First-principles data

formula & space group & method & net magnetic moment μ [μB/atom] \\
\hline
hexagonal CoNi7 & P-6m2 & DFT-r2SCAN & 0.88 \\